Calculated properties

formula  case  method  remark  in-plane IR intensity per cell (x + y) [km/mol]
amorphous InGaZnO4 with 6.9 OH per nm²  band of the In-O stretch of OH bonded to Al and In (mixed with the skeletal bend at Al bonded to two C and two O; one mode per cell) at the reacting site after the step O-H* + AlMe3 → O-AlMe2* + CH4, 1.2 nm² cell  PBEsol  not checked against measurements; one small patch, and a learned potential made the glass; the product may have lower forms; rough, from few k-points  50